[DFT (PBEsol)] Co3 Sn1 Ta2, thin (101̄0)-oriented layer, about 13 Å thick (on the ordered crystal's own axes), with Ir for the outermost Co: density of states within about 0.2 eV of the Fermi level = 1.211 states/eV per atom
[HISS+SOC] Ag1 Au1 In1 (I4mm, No. 107): density of states within about 0.2 eV of the Fermi level = 0.251 states/eV per atom, mean Fermi velocity = 13.55 10⁵ m/s
[DFT (PBEsol)] Pd4 Sc5 Zn1 (P4/mmm, No. 123), (110) slab, 9.2 Å film (remark: doubtful): density of states within about 0.2 eV of the Fermi level = 0.683 states/eV per atom
[MS-B86bl] Al1 Au2 (Pnma, No. 62), (001) slab, 8.9 Å film (remark: doubtful): density of states within about 0.2 eV of the Fermi level = 0.402 states/eV per atom
[BEEF-vdW] Pd2AgGa, (110) film, about 8 Å thick: density of states within about 0.2 eV of the Fermi level = 0.308 states/eV per atom
[HSE06 hybrid DFT] La2 S2 Sc1 Te2 (I4/mmm, No. 139), (100) slab, 11.9 Å film (remark: doubtful): density of states within about 0.2 eV of the Fermi level = 0.302 states/eV per atom
[DFT (PBEsol)] Al1 Ga1 Pt2 Sr1 (I4̄m2, No. 119), (100) slab, 4.2 Å film (remark: doubtful): density of states within about 0.2 eV of the Fermi level = 0.667 states/eV per atom
[HSE06 hybrid DFT] LuNiAl2 (Cmcm): density of states within about 0.2 eV of the Fermi level = 0.315 states/eV per atom
[DFT (PBEsol)] Co1 Fe4 Ni2 Pd1 (I4mm, No. 107), (100) slab, 7.2 Å film: density of states within about 0.2 eV of the Fermi level = 1.021 states/eV per atom, spin polarisation near the Fermi level = -61.52 %, largest spin moment on one atom = 2.969 μB
[DFT (PBEsol)] Au3 Pd4 Sc1 (I4/mmm, No. 139), (100) slab, 6.1 Å film: density of states within about 0.2 eV of the Fermi level = 0.448 states/eV per atom
[r2SCAN meta-GGA] Ag1 Cu1 Hf1 In1 (F4̄3m, No. 216), (110) slab, 13.8 Å film (remark: doubtful: the cells may differ in a second way, such as a distortion that only some of them made, so their differences needn't come from the stated change): density of states within about 0.2 eV of the Fermi level = 0.392 states/eV per atom
[HSE06 hybrid DFT] ε1-copper germanide (Pmmn, No. 59), (001) slab, 4.5 Å film (remark: doubtful): density of states within about 0.2 eV of the Fermi level = 0.220 states/eV per atom